1. tetragonal Pd4MgLa2Si3 (P-4m2): r²SCAN Pd–Si nearest-neighbor distance 2.44 Å, Mg–Pd nearest-neighbor distance 2.56 Å, La–Pd nearest-neighbor distance 3.28 Å
2. monoclinic NiMg3La (P21/m): r²SCAN Mg–Ni nearest-neighbor distance 2.70 Å, La–Ni nearest-neighbor distance 2.76 Å
3. La6FeBr10 (P41): r2SCAN+rVV10 La–Fe nearest-neighbor distance 2.26 Å, La–Br nearest-neighbor distance 2.97 Å
4. CaAl2GeO6 (R-3): r²SCAN Al–O nearest-neighbor distance 1.86 Å, Ge–O nearest-neighbor distance 1.90 Å, Ca–O nearest-neighbor distance 2.38 Å
5. tetragonal YbSi3 (I4/mmm): r²SCAN minimum Si–Si interatomic distance 2.42 Å, Yb–Si nearest-neighbor distance 2.94 Å
6. triclinic FrSbO5H4 (P-1): r²SCAN O–H nearest-neighbor distance 0.97 Å, Sb–O nearest-neighbor distance 1.97 Å, Fr–O nearest-neighbor distance 3.10 Å
7. hexagonal Y2PTe (P63/mmc): r2SCAN+rVV10 Y–P nearest-neighbor distance 2.80 Å, Y–Te nearest-neighbor distance 3.13 Å
8. rhombohedral Au2PdIrBa6 (R3): r²SCAN Ba–Ir nearest-neighbor distance 3.04 Å, Ba–Pd nearest-neighbor distance 3.24 Å, Ba–Au nearest-neighbor distance 3.29 Å
9. monoclinic ordered PuI0.5Cl1.5 (C2/m): r2SCAN+U Pu–Cl nearest-neighbor distance 2.83 Å, Pu–I nearest-neighbor distance 3.25 Å
10. orthorhombic MoIn2Ba3O9 (Immm): r²SCAN Mo–O nearest-neighbor distance 1.90 Å, In–O nearest-neighbor distance 2.02 Å, Ba–O nearest-neighbor distance 2.83 Å
11. monoclinic Ga2MnBr2Cl6 (C2/m): r2SCAN+U+rVV10 Ga–Cl nearest-neighbor distance 2.21 Å, Ga–Br nearest-neighbor distance 2.27 Å, Mn–Cl nearest-neighbor distance 2.55 Å
12. ZnNiMnO4 (P4122): r2SCAN+U Mn–O nearest-neighbor distance 1.87 Å, Zn–O nearest-neighbor distance 1.95 Å, Ni–O nearest-neighbor distance 2.03 Å
13. triclinic ScKGe2Cl8 (P-1): r2SCAN+rVV10 Ge–Cl nearest-neighbor distance 2.27 Å, Sc–Cl nearest-neighbor distance 2.42 Å, K–Cl nearest-neighbor distance 3.06 Å
14. monoclinic Sn6PTe3S2 (C2/m): r2SCAN+rVV10 Sn–P nearest-neighbor distance 2.82 Å, Sn–S nearest-neighbor distance 2.88 Å, Sn–Te nearest-neighbor distance 3.07 Å
15. monoclinic CdRb2AsH (P21/m): r2SCAN+rVV10 Cd–H nearest-neighbor distance 1.88 Å, Cd–As nearest-neighbor distance 2.61 Å, Rb–H nearest-neighbor distance 2.89 Å
16. La3RhAl3Ge2 (P-62m): r²SCAN Rh–Al nearest-neighbor distance 2.72 Å, Al–Ge nearest-neighbor distance 2.94 Å, La–Rh nearest-neighbor distance 2.99 Å
17. monoclinic SnPuRbTe3 (P21/m): r2SCAN+rVV10 Sn–Te nearest-neighbor distance 2.84 Å, Pu–Te nearest-neighbor distance 3.12 Å, Rb–Te nearest-neighbor distance 3.62 Å
18. monoclinic Ag2MgSr8 (C2/m): r²SCAN Sr–Ag nearest-neighbor distance 3.37 Å, Sr–Mg nearest-neighbor distance 3.64 Å
19. cubic ErAgCs2Cl6 (Fm-3m): r2SCAN+rVV10 Er–Cl nearest-neighbor distance 2.59 Å, Ag–Cl nearest-neighbor distance 2.70 Å, Cs–Cl nearest-neighbor distance 3.74 Å
20. Ti2RhPt5 (Pbam): r²SCAN Ti–Pt nearest-neighbor distance 2.71 Å, Ti–Rh nearest-neighbor distance 2.71 Å, minimum Pt–Pt interatomic distance 2.75 Å
21. orthorhombic Cd2Au2AgMgY3 (Amm2): r²SCAN Mg–Ag nearest-neighbor distance 2.72 Å, Ag–Cd nearest-neighbor distance 2.81 Å, Mg–Au nearest-neighbor distance 2.87 Å, Y–Au nearest-neighbor distance 3.04 Å
22. monoclinic ordered AgTe0.5Se0.5 (Cm): r2SCAN+rVV10 Ag–Se nearest-neighbor distance 2.66 Å, Te–Se nearest-neighbor distance 2.68 Å, Ag–Te nearest-neighbor distance 2.70 Å
23. monoclinic Fe2MgRbCl8 (C2/m): r2SCAN+U+rVV10 Fe–Cl nearest-neighbor distance 2.22 Å, Mg–Cl nearest-neighbor distance 2.47 Å, Rb–Cl nearest-neighbor distance 3.29 Å
24. tetragonal In3Sr2Ba (P4/mmm): r²SCAN Sr–In nearest-neighbor distance 3.50 Å, Ba–In nearest-neighbor distance 3.69 Å
25. Ba4CrAs4 (P42/nmc): r2SCAN+rVV10 Cr–As nearest-neighbor distance 2.42 Å, Ba–As nearest-neighbor distance 3.35 Å
26. K2BeVSe4 (Fddd): r2SCAN+rVV10 Be–Se nearest-neighbor distance 2.25 Å, V–Se nearest-neighbor distance 2.33 Å, K–Se nearest-neighbor distance 3.40 Å
27. triclinic LiCe3P4O16 (P1): r2SCAN+U P–O nearest-neighbor distance 1.51 Å, Li–O nearest-neighbor distance 2.03 Å, Ce–O nearest-neighbor distance 2.25 Å
28. orthorhombic Tl5AsSe4Br2 (Amm2): r2SCAN+rVV10 As–Se nearest-neighbor distance 2.32 Å, Tl–Se nearest-neighbor distance 3.05 Å, Tl–Br nearest-neighbor distance 3.12 Å
29. monoclinic PdIrSb (P21/m): r²SCAN Pd–Sb nearest-neighbor distance 2.60 Å, Ir–Sb nearest-neighbor distance 2.63 Å
30. rhombohedral Fe7Ta6 (R-3m): r²SCAN minimum Fe–Fe interatomic distance 2.44 Å, minimum Ta–Ta interatomic distance 2.58 Å, Ta–Fe nearest-neighbor distance 2.72 Å
31. tetragonal RhRuHfGe (I-4m2): r²SCAN Hf–Rh nearest-neighbor distance 2.72 Å, Hf–Ru nearest-neighbor distance 2.72 Å, Ru–Ge nearest-neighbor distance 2.72 Å
32. monoclinic Sn2IrMg2 (C2/m): r²SCAN Ir–Sn nearest-neighbor distance 2.65 Å, Mg–Ir nearest-neighbor distance 2.79 Å